DFT results

[r2SCAN+D3(BJ)] Ta2Mo2Se7Te (space group Pm), neutral Mo-on-Ta antisite (next to 4 Se and 2 Te), 24-atom cell, from the pure elements: formation energy = 0.34 eV
[r2SCAN] YSc3In2N6 (space group P2/m), neutral Sc vacancy (site 1 of 2), 24-atom cell, from the pure elements: formation energy = 10.25 eV
[HSE06] triclinic ZnGa2S2Te2 (space group P1), neutral missing S atom (site 2 of 2), 35-site supercell, all Δμ = 0 relative to the elemental phases (remark: doubtful: it includes the strain energy of another functional's geometry): formation energy = 2.74 eV
[MACE-MPA-0 (machine-learned potential)] Mg2SnZnO4 (space group Pm), neutral Sn-on-Mg antisite (site 1 of 2), 32-atom cell, from the pure elements: formation energy = 3.14 eV
[mBEEF] orthorhombic KGeH3 (germylpotassium) (space group Pmn21), neutral missing Ge atom, 40-site supercell, all Δμ = 0 relative to the elemental phases (remark: doubtful: it includes the strain energy of another functional's geometry): formation energy = 0.97 eV
[rVV10] trigonal HfPt2S3Se3 (space group P3m1), neutral missing S atom (site 1 of 3), 36-site supercell, all Δμ = 0 relative to the elemental phases: formation energy = 2.11 eV
[PET-OMat-S (machine-learned potential)] La5GaAl2 (space group I4/mcm), neutral La vacancy (6-fold site), 32-atom cell, from the pure elements: formation energy = 1.12 eV
[OFR2] orthorhombic Nb2MoVS8 (space group Pmm2), neutral antisite Mo on the Nb sublattice (site 1 of 2), 24-site supercell, all Δμ = 0 relative to the elemental phases (remark: doubtful: it includes the strain energy of another functional's geometry): formation energy = 0.56 eV
[TM] Mg3Pt12Ge (space group P4/mmm), neutral C interstitial, 32-atom cell, from the pure elements (remark: doubtful: it includes the strain energy of another functional's geometry): formation energy = 1.53 eV
[r2SCAN] orthorhombic Ta13W3 (space group Amm2), neutral H at an interstitial site, 32-atom host supercell, W-rich regime: formation energy = -0.52 eV
[r2SCAN+D3(BJ)-ATM] monoclinic Al3As2Sb (space group Pm), neutral H at an interstitial site, 48-site supercell, all Δμ = 0 relative to the elemental phases (remark: doubtful: it includes the strain energy of another functional's geometry): formation energy = 1.61 eV
[MACE-MPA-0 (machine-learned potential)] rhombohedral SrCaNI (space group R3m), neutral Ca self-interstitial, 28-site supercell, all Δμ = 0 relative to the elemental phases: formation energy = 3.13 eV